Simulation summary

We ran DFT (r2SCAN) on zinc-blende beryllium telluride (+4.5% shear strain between [110] and [001]) and found that its average nearest-neighbor distance ⟨d<sub>NN</sub>⟩ is 2.422 angstrom, its shortest center-to-vertex distance in the Be coordination polyhedron is 2.422 angstrom and its largest Be–ligand distance in the first coordination shell is 2.480 angstrom.

When MoV<sub>6</sub> in R-3, No. 148 (+3% biaxial strain in the (0001) plane, other dimensions held) is calculated with DFT (r2SCAN), the average nearest-neighbor distance ⟨d<sub>NN</sub>⟩ is 2.613 angstrom, the shortest center-to-vertex distance in the V coordination polyhedron is 2.610 angstrom and the largest V–ligand distance in the first coordination shell is 3.108 angstrom.

When 1T-VS2 in P-3m1 (+3.38% shear strain between [11-20] and [0001]) is calculated with r2SCAN+D3(BJ), the average nearest-neighbor distance ⟨d<sub>NN</sub>⟩ is 2.349 angstrom, the shortest center-to-vertex distance in the S coordination polyhedron is 2.349 angstrom and the largest S–ligand distance in the first coordination shell is 2.354 angstrom.

When YSc2GaN4 in Pmmm (on the lattice of YSc2InN4) is calculated with hybrid DFT (HSE06), the average nearest-neighbor distance ⟨d<sub>NN</sub>⟩ is 2.261 angstrom and the ⟨d<sub>NN</sub>⟩ (Ga site, 6-fold coordination) is 2.257 angstrom.